1. GaN(0001) with OH on three of every four top Ga atoms and H2O on the fourth, with adsorbed SiHCl3, coverage 0.95 per nm², reacted: split into SiOH2Cl2 (with OH from the surface, unbound) and Cl (on Ga), 1 Si-Cl bond opened: ωB97M-V//r²SCAN+rVV10 (remark: not checked against measurements; the slab has an unscreened polarization field; the surface is metastable, as it has a lower form; other products may be lower) reactive chemisorption energy, gas-phase reference (negative = exothermic) -1.52 eV
2. hexagonal NbN [P-6m2], rhodium diffusion by exchange with a vacancy, on N's site, paired with a vacancy of N, rich limits set by the pure elements or spontaneous vacancies, ignoring other compounds: optB86b-vdW on r²SCAN geometries (remark: the same calculation in r2SCAN missed its lab check; an upper bound; diffusion in real samples may be far faster) activation energy of diffusion with equilibrium vacancies, Nb-rich 4.33 eV, activation energy of diffusion with equilibrium vacancies, N-rich 7.00 eV
3. dissociation of adsorbed AlCl3 into adsorbed AlCl2 and Cl on CH2CHCH2-precovered Al/Ir-terminated IrAl(110) (2.9 CH2CHCH2/nm²), 1.02 nm² cell: harmonic transition-state theory on rev-vdW-DF2 (remark: this method missed its lab check on clean surfaces' barriers; the saddle has no imaginary mode on a rigid slab; may be too fast, as any rise to the separated fragments isn't counted) log10(k1/s⁻¹), forward step, T = 200 °C 7.1, log10(k1/s⁻¹), forward step, T = 300 °C 8.0, log10(k1/s⁻¹), forward step, T = 400 °C 8.7, log10 of the probability of reaction per impinging gas molecule at 300 °C, provided the layer does not block it 0.0
4. Eu-doped monoclinic HfO2 (P21/c) with Eu on 12.5% of cation sites and charge-compensating vacancies on 3.12% of O sites, stress-free, one quasi-random Hf28Eu4O62 cell: r²SCAN+rVV10 (remark: not checked against measurements) E − E_Pca2_1 -15.4 meV per formula unit
5. α-cristobalite SiO2(101) with 4.9 single silanols per nm², band of the antisymmetric Si-O stretch of O bonded to two Si and Y (one mode per cell) at the reacting site after the step Y-O-H* + HfCl4 → Y-O-HfCl3* + HCl (earlier: YCp3 binds at O-H and loses Cp as CpH, then H2O replaces the grafted group's Cp with OH, releasing CpH (twice)), 1.6 nm² cell: rev-vdW-DF2 (remark: not checked against measurements; one OH had gained or lost an atom beforehand, which the equation doesn't show; the product may have lower forms) per-cell infrared absorption intensity for light polarized normal to the surface 0.3 km/mol
6. gas-phase ligand-exchange reaction SnCl4 + SiF4 → SnCl3F + SiClF3: transition-state theory with Eckart tunneling on PBE0-D3(BJ)//ωB97X-D3(BJ) (remark: not checked against measurements) log10 of the high-pressure-limit rate constant (cm³ molecule⁻¹ s⁻¹) at 100 °C -31.7, log10 of the high-pressure-limit rate constant (cm³ molecule⁻¹ s⁻¹) at 200 °C -28.0, log10 of the high-pressure-limit rate constant (cm³ molecule⁻¹ s⁻¹) at 300 °C -25.5, log10 of the high-pressure-limit rate constant (cm³ molecule⁻¹ s⁻¹) at 400 °C -23.7
7. layered hexagonal (held flat) GaN with Li on 16.7% of the cation sites and Ta on 16.7% of the cation sites, stress-free, one quasi-random Ga32Li8Ta8N48 cell: DFT-PBEsol (remark: not checked against measurements) unit-cell edge length a 3.389 Å, c-axis lattice constant 4.570 Å
8. β-Si3N4(0001) bearing 6.0 NH2 groups and 6.0 NH groups per nm², reaction N-H* + Mn(iPr-amd)2 → N-Mn(iPr-amd)* + HiPr-amd (first ligand exchange; iPr-amd = N,N'-diisopropylacetamidinato), 1.50 nm² cell: RPBE//r²SCAN+rVV10 (remark: r2SCAN+rVV10 missed its lab check on barriers; a higher saddle may lie on the way) ΔE‡ (from the adsorbed state) 0.99 eV, apparent barrier referenced to separated reactants 2.50 eV, reverse barrier from the adsorbed products 0.34 eV, ΔE‡_overall, largest rise from any state to a subsequent one, desorption step included 2.50 eV
9. InGaZnO4 quenched into the amorphous state at 3 K ps⁻¹, Zn atom (bonded to 4 O; 3.39 Å from the defect) at an O vacancy with one H 2.2 Å away (charge -1; as H on metal; the missing O was bonded to 1 In, 1 Ga and 2 Zn; the metals nearest to the vacant site are Ga at 1.7 Å, Zn at 1.8 Å, Zn at 2.3 Å, In at 2.4 Å and Zn at 2.9 Å): HSE06 on r²SCAN geometries (remark: such values missed their lab check; a learned potential made the glass; metals trap two of the electrons, and in HSE06 such forms are almost never as stable as charge +1) ⁶⁷Zn NMR quadrupolar coupling parameter C_Q -25.8 MHz
10. regular Si-N bond near the interface of Si3N4 on the polar faces of Al0.25Ga0.75N, 1.1 Å into the amorphous Si3N4 from interface 2, the N face, (000-1), of Al0.25Ga0.75N against Si3N4, total charge 0, reaction: Si-N + H2 → Si-H + H-N: r²SCAN+rVV10 (remark: one path at one site in one model; the bonds that change differ from those named; not checked against measurements) energy barrier from the initial state to the transition state 2.39 eV, reverse activation energy 2.16 eV, reaction energy 0.23 eV
11. bixbyite In2O3 [Ia-3], Tc on In's site, on the In site with 6 O neighbours at a mean 2.19 Å, net spin 2 μB at charge +2 and 3 μB at charge +1, in a metastable form at charge +1: HISS (remark: such values missed their lab check) energy released on relaxing charge state +2 from the equilibrium geometry of charge state +1 to its own 1.21 eV, dimensionless Huang–Rhys coupling constant S for the defect relaxing in charge state +2 from its charge +1 geometry 27, effective harmonic phonon energy of the q = +2 potential energy curve in the +2/+1 configuration coordinate diagram 41 meV, energy released on relaxing charge state +1 from the equilibrium geometry of charge state +2 to its own 1.37 eV, dimensionless Huang–Rhys coupling constant S for the defect relaxing in charge state +1 from its charge +2 geometry 32, effective harmonic phonon energy of the q = +1 potential energy curve in the +2/+1 configuration coordinate diagram 40 meV
12. α-Al2O3 [R-3c], Ge on Al's site next to La on Al's site, charge 0, spin 1/2, about C1 symmetry, nucleus: O with 3 Al at 1.84 to 1.98 Å, 1 Ge at 2.15 Å and 1 La at 2.82 Å, 2.15 Å from the atom with the most spin: DD-PBE0 on HSE06 geometries (remark: this charge is never the stable one) isotropic ¹⁷O hyperfine constant A_iso -147 MHz, electron–nuclear dipolar coupling constant T for ¹⁷O (A∥ = A_iso + 2T) -22.5 MHz, electric quadrupole interaction constant eQV_zz/h of O-17 1.83 MHz, Voronoi atomic spin population ρ 0.139 electrons